DFT results

Compound  Space group  Method  Bulk modulus B0 [GPa]
YScPdPt  Amm2  DFT (r2SCAN)  107